First-principles data

| Crystal | Space group | System | Theory | Result |
|---|---|---|---|---|
| GaAl3P4 | #215 | oxygen interstitial (O_i), an ordered alloy | DFT (r2SCAN) | O–Al nearest-neighbour bond length for charge -2 1.84 angstrom |
| GaAlSb2 | #115 | oxygen atom occupying an antimony lattice site (OSb), an ordered alloy | hybrid DFT (HSE06) | O–Al nearest-neighbour bond length for charge +1 1.74 angstrom; distance of the O atom from the lattice site, charge +1 0.97 angstrom; O–Al nearest-neighbour bond length for charge -1 1.73 angstrom; distance of the O atom from the lattice site, charge -1 1.26 angstrom |
| InAlP2 | #115 | oxygen atom occupying a phosphorus lattice site (OP) | DD-RSH-CAM | O–Al nearest-neighbour bond length for charge +1 1.76 angstrom; distance of the O atom from the lattice site, charge +1 0.54 angstrom; O–Al nearest-neighbour bond length for charge -1 1.72 angstrom; distance of the O atom from the lattice site, charge -1 0.98 angstrom |